We ran DFT-PBEsol on As5B2In4P in P1, No. 1 and found that its mean distance from P to its nearest neighbour is 1.953 Å.